Simulation summary

crystal & symmetry & system & functional & result \\
\hline
3R-molybdenum diselenide & - & ε$_{biax}$ = +2.4% in the (0001) plane & r²SCAN+D3(BJ) & lattice strain Δd/d$_{0}$ of the (0001) planes -1.442 % \\
RbK2ScBr6 & R3 & - & MACE-MPA-0 (machine-learned potential) & enthalpy of formation -1.91 eV per atom \\
Pd$_{6}$ZrSc & P4/mmm & - & PET-OMat-S (machine-learned potential) & lowest zone-centre optic mode frequency (negative when imaginary) 87.44 1/cm \\
RuWN & C2/m & - & LDA & DOS within ~0.2 eV of E$_{F}$ 0.573 states/eV per atom \\